{"formula": "osmium dioxide", "sg": "P3̄1m", "xc": "DFT (PBEsol)", "magnetic moment [μ_B/atom]": 0.00}
{"formula": "CoSn2", "sg": "I4/mcm", "xc": "DFT (PBE)", "D_calc [g cm⁻³]": 8.82, "energy relative to competing phases [meV per atom]": 16, "E_coh [eV per atom]": 3.83, "DOS at E_F [per eV per atom]": 0.54}
{"formula": "K₂MnI₆", "sg": "P2₁/c", "xc": "r2SCAN+U+rVV10", "magnetic moment [μ_B/atom]": 0.33}
{"formula": "Cs₆RbPdTe₂", "sg": "P1", "xc": "DFT (PBE)", "magnetic moment [μ_B/atom]": 0.00}